With DFT (PBEsol), we obtain for As_Te in ordered CuAlS1.5Te0.5 (space group C2, no. 5) (site fraction 1/4) (remark: doubtful) a substitution energy of 0.8 eV.
With EV93, we obtain for the ordered Cd0.6Hg0.4S0.2Te0.8(11-20) surface (space group R3m, no. 160) (6.8 Å thin film) a calculated smallest direct gap of 1.418 eV.
Calculations on Ga substituting for Mn in MnCrF5 (space group C2/c) (1 in 4) with HLE17 yield a calculated widest gap near the Fermi level of 1.258 eV and a calculated gap between filled and empty levels of 0.000 eV.
With DFT-LDA, we obtain for neutral Va_Se (site 1 of 5) in HfPd4Te5Se5 (space group P3m1, no. 156) (45-atom cell, chemical potentials of the pure elements) (remark: doubtful: it includes the strain energy of another functional's geometry) a defect formation energy of 1.6 eV.
Calculations on a neutral Hg-on-Zn antisite (site 2 of 5) in Hg3Zn5S8 (space group Pm) (32-atom cell, from the pure elements) with r2SCAN meta-GGA yield a defect formation energy of 1.5 eV.
With r2SCAN meta-GGA, we obtain for Cu_Pt (8-fold site) in LaPt4Ga6 (space group P-6m2, no. 187) (site fraction 1/12) a lattice constant a of 7.349 Å, a lattice constant c of 4.052 Å, a mean distance from the doped site to its 8 nearest neighbours of 2.626 Å and a change in volume per atom of -0.409 %.
Calculations on MgAl4O7 (space group C2/c, no. 15) with HSE06 hybrid DFT yield a lattice constant a of 12.35 Å, a lattice constant b of 8.658 Å and a lattice constant c of 5.265 Å.
With PET-OMAD-S (machine-learned potential), we obtain for the (110) surface of TiIrCuAl (space group F-43m) (10.7 Å film) a surface energy of 1.8 J/m².